First-principles data

a-InGaZnO4 (cooling rate 3 K/ps), Ga atom (with a share of the trapped electrons; neighbours O at 1.85, 1.91 and 1.95 Å; nearest metal Ga at 2.37 Å; 1.92 Å from the defect) at an O vacancy (charge 0; the missing O was bonded to 3 Ga; nearest metals Ga at 1.7 Å, Ga at 1.9 Å, Ga at 2.4 Å, Ga at 2.8 Å and Zn at 3.3 Å) by r²SCAN (remark: such values missed their lab check; a learned potential made the glass) => ⁷¹Ga quadrupole coupling C_Q (eQV_zz/h) -33.3 MHz, EFG tensor asymmetry 0.24